crystal, symmetry, system, functional, remark, A(⁹¹Zr) principal value (smallest in magnitude) [MHz], intermediate-magnitude principal value of the ⁹¹Zr hyperfine tensor [MHz], ⁹¹Zr hyperfine interaction tensor eigenvalue of greatest magnitude [MHz]
monoclinic ZrO2, P21/c, "Ta on Zr's site, charge 0, spin 1/2, about C1 symmetry, nucleus: Zr with 7 O at 2.05 to 2.28 Å, 3.44 Å from the atom with the most spin", HSE06, hardly checked against measurements for such a metal; the isotropic part is numerically unsure by about 3 MHz; the isotropic part lacks core polarization, -11.7, -13.3, -14.0
zircon-type ZrSiO₄, -, "missing Si atom, charge 0, spin 1, about C1 symmetry, nucleus: Zr with 8 O at 2.03 to 2.46 Å, 3.39 Å from the atom with the most spin", HSE06, "a lower, rearranged state exists; the state is in doubt; the isotropic part is numerically unsure by about 3 MHz; the isotropic part lacks core polarization", -1.41, -1.57, -5.78
o-HfO₂, "Pca2₁, no. 29", "Zr substitutional on Hf complexed with a Si substitutional on Hf, charge +1, spin 1/2, about C1 symmetry, nucleus: Zr with 7 O at 2.00 to 2.71 Å, part of the defect, 2.71 Å from the atom with the most spin", HSE06, the isotropic part is numerically unsure by about 3 MHz; the electron may be partly the host's own; the isotropic part lacks core polarization, 1.48, 2.78, 2.83
α-Al₂O₃, "R-3c, no. 167", "Zr substitutional on Al complexed with an Y substitutional on Al, charge -1, spin 1, about C1 symmetry, nucleus: Zr with 6 O at 2.09 to 2.22 Å, part of the defect and with the most spin", HSE06, "hardly checked against measurements for such a metal; much of the isotropic part may be the PAW potential's error; the isotropic part is numerically unsure by about 3 MHz; the orbital term is left out, and may be large; the isotropic part lacks core polarization", 40.2, 73.3, 76.6
ordered Hf₀.₅Zr₀.₅O₂, "Pc, no. 7", "Co substitutional on Hf, polar orthorhombic phase, Hf and Zr in alternate (001) planes, charge -2, spin 3/2, about C1 symmetry, nucleus: Zr with 7 O at 1.98 to 2.29 Å, 3.6 Å from the atom with the most spin", HSE06, hardly checked against measurements for such a metal; the isotropic part is numerically unsure by about 3 MHz; the isotropic part lacks core polarization, -0.19, -0.59, -0.87
alpha-quartz SiO₂, -, "Zr substitutional on Si complexed with a S substitutional on O, charge -1, spin 1/2, about C1 symmetry, nucleus: Zr with 3 O at 1.97 to 2.00 Å and 1 S at 2.47 Å, part of the defect and with the most spin", HSE06, "hardly checked against measurements for such a metal; much of the isotropic part may be the PAW potential's error; the isotropic part is numerically unsure by about 3 MHz; the orbital term is left out, and may be large; the isotropic part lacks core polarization", -164, -184, -209
wurtzite AlN, P63mc, "Y on Al's site next to Zr on Al's site, charge -1, spin 1, about Cs symmetry, nucleus: Zr with 5 N at 2.10 to 2.79 Å, part of the defect and with the most spin", HSE06, "hardly checked against measurements for such a metal; sensitive to the k-mesh; much of the isotropic part may be the PAW potential's error; the isotropic part is numerically unsure by about 3 MHz; the orbital term is left out, and may be large; the isotropic part lacks core polarization", -7.67, 13.7, 13.8